Calculated properties

DFT-HSE06 run on Au4CoRu4 in I4/mmm finished: DOS within ~0.2 eV of E_F = 0.484 states/eV per atom, DOS spin polarization near E_F = 11.32 %, largest atomic spin magnetic moment = 2.538 Bohr magnetons
DFT-HSE06 run on VCa3N3 in Cmcm finished: calculated E_gap = 1.95 eV
HSE06+D3 run on BaAs2O4 in R-3m finished: ρ_calc = 4.907 g/cm³, nearest-neighbor distance averaged over all atoms = 1.972 angstrom, cell length a = 3.742 angstrom, unit-cell edge length c = 29.40 angstrom, mean distance between the As site and its first-shell neighbors = 1.725 angstrom
SOGGA11 run on Al2Ru3Cr in Cmmm (remark: doubtful) finished: volume per atom = 13.3 Å3/atom
rev-vdW-DF2 run on VTe2 (vanadium ditelluride) in R3m, at 1 GPa finished: magnetization M = 0.27 μB/atom
r²SCAN-L run on CrV6Ge in Pm-3, at 6 GPa finished: calculated E_gap = 0.00 eV
GAM run on TiSc4Te3 in Pm-3m (remark: doubtful) finished: elastic stiffness c11 = 116.4 GPa, elastic stiffness c12 = 17.92 GPa, elastic stiffness c44 = -2.50 GPa, largest atomic spin magnetic moment = 1.872 Bohr magnetons
DFT-PBEsol run on Pt3RhIrLa in Imma finished: lowest q = 0 optical phonon frequency ν_opt (minus sign if imaginary) = 42.13 cm-1
PET-MAD-S 1.6 (machine-learned potential) run on MoTiHf4 in Amm2, at 8 GPa finished: volume per atom = 19.0 Å3/atom
vdW-DF-cx run on W8Ta2Ti in C2/m finished: DOS within ~0.4 eV of E_F = 0.544 states/eV per atom
PBE+U run on LuGd3Mn2Ga6 in C2/m finished: volume per atom = 20.1 Å3/atom
HSE06+D3 run on C16H22Br6F2N2Si in P-1 finished: volume per atom = 12.1 Å3/atom
vdW-DF3-opt1 run on Pb4SiC3 in P-6m2 finished: calculated E_gap = 0.00 eV
BLYP run on RhIr3LaCa in R-3m (remark: doubtful: it includes the strain energy of another functional's geometry) finished: formation energy from the elements = -0.70 eV per atom
DFT-PBEsol run on LaZnSb in P63/mmc finished: bulk modulus B_0 = 67 GPa
MACE-MPA-0 (machine-learned potential) run on weberite-type Ag2Te2O7 finished: volume per atom = 13.5 Å3/atom